## gaseous GaMe2(OCH2CF3), name: dimethyl(2,2,2-trifluoroethoxo)gallium
binary-encounter-Bethe (BEB) theory on Hartree-Fock orbitals with an ωB97M-V threshold results
remark: this method missed its lab check
maximum total electron ionization cross section σ_max: 16.0 Å²

## gaseous GaMe2(dmp), name: (3-dimethylaminopropyl)dimethylgallium
binary-encounter-Bethe (BEB) theory on G0W0 levels//ωB97X-D3(BJ) results
remark: this method missed its lab check
maximum total electron ionization cross section σ_max: 26.9 Å²

## gaseous SiCl(OEt), name: chloro(ethoxo)silicon
binary-encounter-Bethe (BEB) theory on G0W0 levels//ωB97X-D3(BJ) results
remark: this method missed its lab check
maximum total electron ionization cross section σ_max: 14.0 Å²

## gaseous SiH3O, name: siloxy radical
binary-encounter-Bethe (BEB) theory on G0W0 levels//ωB97X-D3(BJ) results
remark: this method missed its lab check
maximum total electron ionization cross section σ_max: 5.61 Å²

## gaseous CH4, name: methane
binary-encounter-Bethe (BEB) theory on G0W0 levels//ωB97X-D3(BJ) results
remark: this method missed its lab check
maximum total electron ionization cross section σ_max: 3.53 Å²

## gaseous NbCl5(CO), name: carbonylpentachloroniobium
binary-encounter-Bethe (BEB) theory on G0W0 levels//ωB97X-D3(BJ) results
remark: not checked against measurements
maximum total electron ionization cross section σ_max: 24.3 Å²
position of the maximum in the electron ionisation cross-section: 72 eV

## gaseous SiH2(OH2), name: aquadihydridosilicon
binary-encounter-Bethe (BEB) theory on Hartree-Fock orbitals with an ωB97M-V threshold results
remark: this method missed its lab check
maximum total electron ionization cross section σ_max: 7.26 Å²

## gaseous AlMe(nPr), name: methyl(propyl)aluminium
binary-encounter-Bethe (BEB) theory on G0W0 levels//ωB97X-D3(BJ) results
remark: this method missed its lab check
maximum total electron ionization cross section σ_max: 16.2 Å²

## gaseous AlMe2(OCH2CF3), name: dimethyl(2,2,2-trifluoroethoxo)aluminium
binary-encounter-Bethe (BEB) theory on Hartree-Fock orbitals with an ωB97M-V threshold results
remark: this method missed its lab check
maximum total electron ionization cross section σ_max: 15.8 Å²

## gaseous Ti(MeCp)F3, name: trifluoro(methylcyclopentadienyl)titanium
binary-encounter-Bethe (BEB) theory on G0W0 levels//ωB97X-D3(BJ) results
remark: not checked against measurements
maximum total electron ionization cross section σ_max: 20.3 Å²
position of the maximum in the electron ionisation cross-section: 88 eV

## gaseous LaH(tBu)2, name: bis(tert-butyl)hydridolanthanum
binary-encounter-Bethe (BEB) theory on Hartree-Fock orbitals with an ωB97M-V threshold results
remark: not checked against measurements
maximum total electron ionization cross section σ_max: 28.4 Å²
position of the maximum in the electron ionisation cross-section: 70 eV

## gaseous InF, name: indium monofluoride
binary-encounter-Bethe (BEB) theory on Hartree-Fock orbitals with an ωB97M-V threshold results
remark: this method missed its lab check
maximum total electron ionization cross section σ_max: 4.89 Å²

## gaseous MoCl(PMe3)2, name: chlorobis(trimethylphosphine)molybdenum
binary-encounter-Bethe (BEB) theory on G0W0 levels//ωB97X-D3(BJ) results
remark: not checked against measurements
maximum total electron ionization cross section σ_max: 40.0 Å²
position of the maximum in the electron ionisation cross-section: 64 eV

## gaseous LaCl2(OEt), name: dichloro(ethoxo)lanthanum
binary-encounter-Bethe (BEB) theory on G0W0 levels//ωB97X-D3(BJ) results
remark: not checked against measurements
maximum total electron ionization cross section σ_max: 20.4 Å²
position of the maximum in the electron ionisation cross-section: 71 eV

## gaseous AgF2, name: silver difluoride
binary-encounter-Bethe (BEB) theory on G0W0 levels//ωB97X-D3(BJ) results
remark: not checked against measurements
maximum total electron ionization cross section σ_max: 7.51 Å²
position of the maximum in the electron ionisation cross-section: 108 eV

## gaseous Y(NHMe)3, name: tris(methylamido)yttrium
binary-encounter-Bethe (BEB) theory on G0W0 levels//ωB97X-D3(BJ) results
remark: not checked against measurements
maximum total electron ionization cross section σ_max: 23.4 Å²
position of the maximum in the electron ionisation cross-section: 72 eV

## gaseous Mn(OH)(Me-amd), name: (N,N'-dimethylacetamidinato)(hydroxo)manganese
binary-encounter-Bethe (BEB) theory on Hartree-Fock orbitals with an ωB97M-V threshold results
remark: not checked against measurements; its ionization threshold is unsure
maximum total electron ionization cross section σ_max: 18.6 Å²
position of the maximum in the electron ionisation cross-section: 84 eV

## gaseous Ti(OMe)4(NHMe2), name: (dimethylamine)tetramethoxotitanium
binary-encounter-Bethe (BEB) theory on G0W0 levels//ωB97X-D3(BJ) results
remark: not checked against measurements
maximum total electron ionization cross section σ_max: 33.3 Å²
position of the maximum in the electron ionisation cross-section: 80 eV

## gaseous ZnMe(CF3), name: methyl(trifluoromethyl)zinc
binary-encounter-Bethe (BEB) theory on Hartree-Fock orbitals with an ωB97M-V threshold results
remark: this method missed its lab check
maximum total electron ionization cross section σ_max: 9.62 Å²

## gaseous GaMe2(iBu), name: isobutyldimethylgallium
binary-encounter-Bethe (BEB) theory on G0W0 levels//ωB97X-D3(BJ) results
remark: this method missed its lab check
maximum total electron ionization cross section σ_max: 21.9 Å²

## gaseous TeOCl2, name: dichlorooxotellurium
binary-encounter-Bethe (BEB) theory on Hartree-Fock orbitals with an ωB97M-V threshold results
remark: this method missed its lab check
maximum total electron ionization cross section σ_max: 11.1 Å²

## gaseous SiCl(NMe2)3, name: chlorotris(dimethylamino)silane
binary-encounter-Bethe (BEB) theory on G0W0 levels//ωB97X-D3(BJ) results
remark: this method missed its lab check
maximum total electron ionization cross section σ_max: 32.3 Å²

## gaseous Se(tBu)Cl, name: (tert-butyl)chloroselenium
binary-encounter-Bethe (BEB) theory on G0W0 levels//ωB97X-D3(BJ) results
remark: this method missed its lab check
maximum total electron ionization cross section σ_max: 19.6 Å²

## gaseous AlMe(OSiH3), name: methyl(siloxo)aluminium
binary-encounter-Bethe (BEB) theory on Hartree-Fock orbitals with an ωB97M-V threshold results
remark: this method missed its lab check
maximum total electron ionization cross section σ_max: 11.4 Å²

## gaseous RuMe4, name: tetramethylruthenium
binary-encounter-Bethe (BEB) theory on G0W0 levels//ωB97X-D3(BJ) results
remark: not checked against measurements
maximum total electron ionization cross section σ_max: 21.1 Å²
position of the maximum in the electron ionisation cross-section: 70 eV

## gaseous InCl3(thf), name: trichloro(tetrahydrofuran)indium
binary-encounter-Bethe (BEB) theory on G0W0 levels//ωB97X-D3(BJ) results
remark: this method missed its lab check
maximum total electron ionization cross section σ_max: 25.9 Å²

## gaseous MoO2(OH), name: hydroxodioxomolybdenum
binary-encounter-Bethe (BEB) theory on G0W0 levels//ωB97X-D3(BJ) results
remark: not checked against measurements
maximum total electron ionization cross section σ_max: 9.71 Å²
position of the maximum in the electron ionisation cross-section: 91 eV

## gaseous S(NHMe)(NEtMe), name: (ethylmethylamido)(methylamido)sulfur
binary-encounter-Bethe (BEB) theory on Hartree-Fock orbitals with an ωB97M-V threshold results
remark: this method missed its lab check
maximum total electron ionization cross section σ_max: 18.7 Å²

## gaseous AlH2(NMe3), name: dihydrido(trimethylamine)aluminium
binary-encounter-Bethe (BEB) theory on G0W0 levels//ωB97X-D3(BJ) results
remark: this method missed its lab check
maximum total electron ionization cross section σ_max: 15.9 Å²

## gaseous AsI, name: arsenic monoiodide
binary-encounter-Bethe (BEB) theory on G0W0 levels//ωB97X-D3(BJ) results
remark: this method missed its lab check
maximum total electron ionization cross section σ_max: 10.1 Å²

## gaseous Rh(NH2)(OAc)2, name: bis(acetato)(amido)rhodium
binary-encounter-Bethe (BEB) theory on G0W0 levels//ωB97X-D3(BJ) results
remark: not checked against measurements
maximum total electron ionization cross section σ_max: 25.3 Å²
position of the maximum in the electron ionisation cross-section: 84 eV

## gaseous ZnMe(nBu), name: butyl(methyl)zinc
binary-encounter-Bethe (BEB) theory on G0W0 levels//ωB97X-D3(BJ) results
remark: this method missed its lab check
maximum total electron ionization cross section σ_max: 18.3 Å²